Simulation summary

formula & space group & functional & result \\
\hline
In(OH)F2 & Pnma & r2SCAN+rVV10 & density 4.96 g/cm³; energy above competing phases -5 meV/atom; cohesive energy 4.10 eV/atom \\
InBi & P4/nmm & DFT (PBEsol) & density 9.19 g/cm³; states at Fermi level 0.21 per eV per atom \\